Formula; Method; Shortest Sc-F distance, centre to ligand [Å]; Longest center-to-ligand Sc-F distance [Å]; IAO partial charge of the central Sc atom [e]; Q_Bader of the central Sc [e]; Spacing between the two central atoms [Å]
gaseous [ScF3]2; PBE0-D3(BJ); 1.825; 2.031; 1.63; 2.21; 3.185